When the (110) face of LiGaO2 (lithium gallium oxide) (P4/mmm, No. 123) (d_slab = 6.4 Å) is calculated with PBE, the E_surf is 0.41 J/m2.

When vanadium replacing W in WMo2Si6 (tungsten molybdenum silicide) (C222, No. 21) (site fraction 1/4) is calculated with r²SCAN, the theoretical energy gap between occupied and unoccupied states is 0.000 eV.

We ran PBEsol on WMoP2As2 (Cm) and found that its density of states N(E) averaged over approximately E_F ± 0.4 eV is 0.228 states/eV per atom, its modulus of rigidity (Hill average) is 120.7 GPa, its VRH Young's modulus is 295.6 GPa and its isotropic Poisson ratio (VRH) is 0.225.

We ran PBE on InAl3As4 (indium aluminum arsenide) (P-4m2, No. 115) and found that its lattice parameter along the a axis is 4.130 Å and its c-axis lattice parameter is 11.69 Å.

We ran PBE on Cd5SeTe4 (Cm) and found that its cell volume per atom is 34.9 Å³/atom.

We ran r2SCAN+D3(BJ) on Br replacing S (next to 1 Mo and 2 Ta) in TaMo2ReS8 (tantalum molybdenum rhenium sulfide) (Pmm2, No. 25) (site fraction 1/16) and found that its lattice parameter along the a axis is 3.234 Å, its b lattice parameter is 12.20 Å, its c-axis lattice parameter is 5.549 Å, its average of the 3 shortest interatomic distances from the doping site is 2.614 Å and its change in average atomic volume is 1.627 %.

When the (100) face of HfO2 (hafnium oxide) (Pca2_1, No. 29) (d_slab = 5.2 Å) is calculated with LDA, the CBM depth below vacuum is 3.67 eV. Measurements on HfO2 (phase not stated) find an electron affinity of 2.7 eV.

When Hf substituting for Zr in ZrCl3 (P63/mcm) (under +1.6% of biaxial strain in the (0001) plane, 25% Hf) is calculated with optB88-vdW (remark: doubtful), the density of states N(E) averaged over approximately E_F ± 0.4 eV is 0.689 states/eV per atom.

We ran GFN1-xTB (tight binding) on Ga4As3P (P-43m) and found that its bulk modulus K is 61 GPa.

We ran SevenNet-l3i5 (machine-learned potential) on the (010) face of TiPtSi2 (titanium platinum silicide) (Pmn2_1, No. 31) (d_slab = 11.3 Å) and found that its E_surf is 1.39 J/m2.

When a sheet of Bi2Sb2Te5Se is calculated with HSE06 (remark: doubtful), the CBM depth below vacuum is 4.34 eV.

When Ga7AlAs8 (gallium aluminum arsenide) (Pm, No. 6) is calculated with r²SCAN, the lattice parameter along the a axis is 6.586 Å, the b lattice parameter is 7.995 Å and the c-axis lattice parameter is 6.918 Å.